DFT results

Si(111), with one CH3 on each top Si atom, etch step (*Si)3Si(CH3) + HCl(g) → (*Si)2SiCl(CH3) + *SiH (HCl breaking the Si-Si back bond), 1.15 nm² cell by rev-vdW-DF2//r2SCAN+rVV10 (remark: r2SCAN+rVV10 missed its lab check on barriers) → activation barrier (from the adsorbed state) 2.04 eV, transition-state energy (relative to the separated reactants) 1.90 eV, reverse barrier 0.96 eV
amorphous SiO2 surface with a coverage of 4.1 OH/nm², etch step (*O)3SiF + CH2F2(g) → (*O)2SiF2 + *OCH2F (CH2F2 breaking the Si-O back bond), Si site with initial bond lengths Si-F 1.58 Å and Si-O 1.60, 1.61, 1.63 Å, breaking the 1.63 Å bond, 1.45 nm² cell by HSE06-D3(BJ)//r2SCAN+rVV10 (remark: r2SCAN+rVV10 missed its lab check on barriers; a lower path may exist; one patch of a glass that a learned potential made; one site of one small amorphous model; the reference surface relaxed to a lower form; the surface is metastable, as it has a lower form) → activation barrier (from the adsorbed state) 2.79 eV, transition-state energy (relative to the separated reactants) 2.43 eV, reverse barrier 3.73 eV, overall barrier (largest rise from any state to a later one) 2.79 eV
amorphous Al2O3 with 7.2 F per nm², ligand transfer F* + TiCl4 → Cl* + TiFCl3, which hands Cl to a top Al atom (originally bonded to 2 O and 2 F), 1.11 nm² cell by r2SCAN+rVV10 (remark: this method missed its lab check on barriers; a higher saddle may lie on the way; a lower path may exist; much of the barrier may be the way back from a partly reacted state; one patch of a glass that a learned potential made; the surface is metastable, as it has a lower form) → activation barrier (from the adsorbed state) 0.79 eV, transition-state energy (relative to the separated reactants) -0.23 eV, reverse barrier (from the adsorbed products) 0.75 eV, overall barrier (largest rise from any state to a later one, desorption included) 1.04 eV
H-covered Si(001)-2×1, with one Ge atom just under the site, reaction Ge2H6(g) + H* → GeH3* + GeH4(g) (exchange with a surface group; the molecule's Ge atom gives one of its own H atoms to the leaving group, and takes the surface's) at a surface Si atom, 2.36 nm² cell by r2SCAN+rVV10 (remark: not checked against measurements; the saddle covers only part of the step) → activation barrier (from the adsorbed state) 1.61 eV, transition-state energy (relative to the separated reactants) 1.27 eV, reverse barrier (from the adsorbed products) 1.54 eV, overall barrier (largest rise from any state to a later one, desorption included) 1.61 eV
adsorbate-free amorphous HfO2, etch step NF3(g) → 2 F (each on 1 Hf) + NF (on 1 O) (NF3 breaking its N-F bond), lateral cell area of 1.19 nm² by rev-vdW-DF2//r2SCAN+rVV10 (remark: not checked against measurements; one patch of a glass that a learned potential made) → activation barrier (from the adsorbed state) 0.00 eV, transition-state energy (relative to the separated reactants) -0.42 eV, reverse barrier 4.27 eV, overall barrier (largest rise from any state to a later one) 0.00 eV
Ge(111), with one H on each top Ge atom, etch step (*Ge)3GeH + H2O(g) → (*Ge)3Ge(OH) + H2(g) (H2O replacing H), 1.25 nm² cell by HSE06-D3(BJ)//r2SCAN+rVV10 with a ωB97M-V cluster correction (remark: r2SCAN+rVV10 missed its lab check on barriers) → activation barrier (from the adsorbed state) 1.96 eV, transition-state energy (relative to the separated reactants) 1.85 eV, reverse barrier (from the adsorbed products) 1.85 eV, overall barrier (largest rise from any state to a later one, desorption included) 1.96 eV
bare TiN(100), reaction HfCp(NMe2)3 → C11H22HfN3* + H* (by C-H scission, with the H going to the surface's N; HfCp(NMe2)3 = (cyclopentadienyl)tris(dimethylamido)hafnium), 1.16 nm² cell by r2SCAN+rVV10 (remark: this method missed its lab check on barriers; crowded by its periodic images) → activation barrier (from the adsorbed state) 1.22 eV, transition-state energy (relative to the separated reactants) -0.91 eV
(0001) face of beta-Si3N4 carrying 6.0 NH2 and 6.0 NH groups per square nanometer, etch step (*N)2(*NH)Si(CH3) + HF(g) + H2O(g) → (*N)2(*NH)SiF + CH4(g) + H2O(g) (HF replacing CH3, with H2O as the proton's relay), periodic slab with a lateral area of 1.50 nm² by r2SCAN+rVV10 (remark: this method missed its lab check on barriers) → activation barrier (from the adsorbed state) 1.96 eV, transition-state energy (relative to the separated reactants) 0.61 eV, reverse barrier (from an intermediate) 3.06 eV
methylated silica glass (SiCOH) with equal numbers of methyl groups and Si atoms (simulation cell Si22C22O33H66), reaction Si-O + HBr → Si-Br + H-O of one molecule with one Si-O bond, at the bond with the most stable TS found by rev-vdW-DF2 on r2SCAN+rVV10 geometries (remark: barely checked against measurements; the glass is a bond-switching model; probably about 0.2 eV too low, to judge by coupled cluster on molecules) → activation barrier (from the molecule's lowest state beside the bond) 1.19 eV